DFT results

We ran LAK on r2SCAN geometries on an O atom (neighbours Ga at 1.86 Å (which has 5 O), In at 2.16 Å (6 O), In at 2.22 Å (5 O); 2.62 Å from the defect) at interstitial H (charge -1; as H on metal; nearest metals Zn at 1.6 Å, In at 2.1 Å, Ga at 2.3 Å, Ga at 2.9 Å and Ga at 3.0 Å) in amorphous InGaZnO₄ quenched at 270 K/ps (remark: such values missed their lab check; a learned potential made the glass; usually not the lowest form at this charge) and found that its C_Q (e²qQ/h) of ¹⁷O is 4.76 MHz and its asymmetry parameter η of the electric field gradient tensor is 0.65.